Calculated properties

Compound & Symmetry & Case & Method & Median MFP of heat-carrying phonons [nm] & Median speed of heat-carrying phonons [km s⁻¹] & κ-weighted median phonon relaxation time [ps] \\
\hline
monoclinic ordered CdSiAs1.5P0.5 & C2, No. 5 & 600 K & r²SCAN & 130 & 2.6 & 45 \\
orthorhombic InAlO3 & Pnma, No. 62 & 600 K & r²SCAN & 20 & 3.6 & 4.1 \\